Calculated properties

* the reaction H2O* → OH* + H* on Rh(111) precovered with 1.9 (MeCp) per nm², 1.57 nm² cell: harmonic transition-state theory on r2SCAN+rVV10//rev-vdW-DF2 (remark: the same calculation in rev-vdW-DF2 missed its lab check on clean surfaces' barriers; the slab's lower magnetic state isn't used) log10 k_fwd (s⁻¹) at 200 °C 5.7, log10 k_fwd (s⁻¹) at 300 °C 6.7, log10 k_fwd (s⁻¹) at 400 °C 7.4, log10 of the reverse rate constant in s⁻¹ at 300 °C, per site at unit coverages 5.4, log10 of the reactive sticking coefficient at 300 °C, neglecting site blocking by the layer -3.4
* HCOOH* + Cl* → HCOO* + HCl* on Ir(111) predosed to 7.8 Cl per nm², 1.03 nm² cell: harmonic transition-state theory on optB88-vdW//rev-vdW-DF2 (remark: the same calculation in rev-vdW-DF2 missed its lab check on clean surfaces' barriers; the search may have missed a lower arrangement of the layer) log10 of the forward reaction rate per site in s⁻¹ at unit coverages and 200 °C 2.9, log10 of the forward reaction rate per site in s⁻¹ at unit coverages and 300 °C 4.1, log10 of the forward reaction rate per site in s⁻¹ at unit coverages and 400 °C 4.9, log10 of the reverse rate constant in s⁻¹ at 300 °C, per site at unit coverages 5.8